Calculated properties

* Si-O bond breaking by HF (aqueous, SiO_xN_y cluster model Si(NH$_2$)(OH)$_2$-OSiH$_3$), microsolvated by 3 extra waters, 1 mol/L etchant, associative route, not the most favorable path found: DLPNO-CCSD(T)/CBS//B3LYP-D4 plus ωB97M-V/SMD solvation (remark: this method missed its lab check) ΔG‡ at 25 °C (maximum rise in G from the reactants or any prior minimum) 96.1 kJ mol⁻¹